DFT results

formula & method & remark & dens. [g/cm3] \\
\hline
non-crystalline Si0.9Y0.1O0.818N0.755 & r2SCAN+rVV10 & a learned potential made the glass & 2.97 \\